rVV10 predicts that V2TiReS8 (Pmm2, orthorhombic) has an atomic volume of 18.2 Å³ per atom.

PBEsol predicts that ZrCrPt6 (P4/mmm) has an atomic volume of 15.2 Å³ per atom.

MACE-MPA-0+D3(BJ) (machine-learned potential) gives Mo3SSe5 (Cm) (-0.75% biaxial strain in the (001) plane) an atomic volume of 19.5 Å³ per atom.

PBEsol predicts that ordered CuIn0.5Ga0.5S2 (I-42m, tetragonal) (at p = 1.5 GPa) has an atomic volume of 19.1 Å³ per atom.

PBEsol+DMFT gives NbS2 (P-6m2, hexagonal) a maximum long-time d-shell magnetic moment in the paramagnetic phase of 0.249 μ_B, a highest instantaneous on-site magnetic moment of the d electrons of 1.689 μ_B and a quasiparticle mass enhancement of 1.162.

PBEsol gives LiCl (P63mc) a frequency of the lowest Γ-point optical mode (negative values denote imaginary frequencies) of 72.37 cm^-1, an average electronic part of the relative permittivity of 2.540, a zero-frequency electronic refractive index (directional average) of 1.594 and a n_e − n_o of 0.011. When LiCl (Fm-3m) is measured, the electronic permittivity is 2.7 (table mostly at 300 K) and the refractive index is 1.662 (at 589 nm, 298 K).

GLLB-SC predicts that ordered In0.4Al0.2Ga0.4P0.8As0.2 (Cm, monoclinic) (-1.2% uniaxial strain parallel to [100]) has a calculated minimum direct band gap of 2.017 eV.

HISS gives C20H16 (P-1, triclinic) (at p = 4.5 GPa) a calculated minimum direct band gap of 3.832 eV and an orientationally averaged effective hole mass (harmonic average) of 2.091 mₑ.

SG4 gives TaAu6Ni2 (C2/m, monoclinic) a density of states N(E) averaged over approximately E_F ± 0.2 eV of 0.409 states/eV per atom.

r2SCAN gives ordered Cd0.8Zn0.2S (R3m, rhombohedral) (+2.4% biaxial strain parallel to (0001)) an orientationally averaged effective hole mass (harmonic average) of 0.452 mₑ, an E_strain of 8.166 meV per atom and an average in-plane stress (σ_xx + σ_yy)/2 (tensile > 0) of 2.361 GPa.

r²SCAN+D3(BJ) predicts that C20H10N4S2 (P-1, triclinic) has a frequency of the lowest Γ-point optical mode (negative values denote imaginary frequencies) of 26.39 cm^-1.

PBEsol predicts that GeCO4 (I-4, tetragonal) has an elastic stiffness constant C33 of 100.2 GPa, an elastic stiffness constant C44 of 48.28 GPa, a Poisson's ratio (Hill) of 0.244, a longitudinal acoustic velocity (polycrystalline average) of 5.476 km s⁻¹, a polycrystalline transverse sound velocity of 3.185 km s⁻¹ and a Θ_D (elastic) of 472.8 K.